Calculated properties

Q: What does r2SCAN+D3(BJ) give for HgTeSe2 (C2/m) (remark: without LO-TO splitting)?
A: The top zone-centre optical mode is 220 1/cm.